Calculated properties

1. ordered Hf0.25Zr0.5Ti0.25O2 in #6, neutral H interstitial defect (H_i), 24-atom cell: HSE06 theoretical widest gap near the Fermi level 3.367 eV, theoretical gap between filled and empty levels 1.065 eV, net spin moment of the cell 1 μB, largest spin moment on one atom 0.839 μB
2. L12 MnPt3 in Pm-3m, (111) surface, 8.9 Å film: PBE density of states within about 0.2 eV of the Fermi level 0.978 states/eV per atom, spin polarisation near the Fermi level 6.07 %, largest spin moment on one atom 3.868 μB